When V(O) in Pb₃ZrTi₂O₉ (Cm) (on the 2a site, fractional coordinates 0.12, 0, 0.66) is calculated with r²SCAN with HSE06 band edges (remark: further charges may be stable), the E(+2/0) - E_VBM is 2.71 eV and the E_CBM - E(+2/0) is 0.68 eV.

We ran r²SCAN on a learned potential's paths on O migration by the vacancy mechanism in In2O3 (Pbcn) (charge: -2, path: the easiest) and found that its migration energy is 0.83 eV.

When vanadium ditelluride (C2/m) is calculated with r²SCAN+rVV10, the vertical distance between the top and bottom atoms of a layer is 3.60 angstrom, the interlayer spacing in the crystal is 6.40 angstrom and the closest interlayer contact distance is 3.68 angstrom.

We ran r²SCAN with HSE06 band edges on Mg(Li) in Li₈Nb₂O₉ (P1̄) (site multiplicity 2, Wyckoff letter i, coordinates 0.29, 0.63, 0.05) (remark: further charges may be stable) and found that its zero-phonon line (ZPL) for hole capture at q = 0 is 4.12 eV, its reorganization energy for hole capture by the q = 0 defect is 0.89 eV, its mean phonon energy of the q → q + 1 hole-capture transition with q = 0 is 90 meV, its Huang–Rhys factor (lower bound) for hole capture in the 0 charge state is 9.9, its classical barrier for nonradiative hole capture in charge state 0 is 2.94 eV and its luminescence peak if a centre of charge 0 captures a hole radiatively is 3.23 eV.